First-principles data

Zr-Hf-Ga compound Zr2HfGa5 (I4mm); LDA; E_form: -0.54 eV atom⁻¹
ZnMoO4 (C2/c); HSE06; ⟨d⟩ from the Zn site to its 2 NNs: 1.911 angstrom
α-InCuSe2; PET-OMat-S (machine-learned potential); min. optical phonon freq. at Γ (imag. as negative): 54.15 cm⁻¹
Hf-Sc-Co-Ni compound HfScCoNi (Amm2); SevenNet-0 (machine-learned potential); volume per atom: 16.2 Å3/atom
Zr2N2O (I4/mmm); r2SCAN (remark: doubtful); effective mass of electrons: 0.37 m0
indium bismuth selenide InBiSe2 (R3m); HSE06; computed minimum vertical band gap: 0.814 eV
KB3S5 (P1), uniaxial strain ∥ [010]: +1.2%; HSE06; average strain perpendicular to the loading direction: -0.224 %
Ge3Si (Pmma), -3% biaxial strain in the (010) plane; rVV10; computed E_gap: 0.00 eV